Simulation summary

We ran HSE06 hybrid DFT on ScVTa2O8 (P2) and found that its computed band gap Eg is 2.88 eV.
When Pd2Si (P63/mmc) is calculated with DFT (PBEsol), the computed band gap Eg is 0.00 eV. In the lab, Pd2Si (P-62m) shows a band gap of 0 eV (a metal, no gap).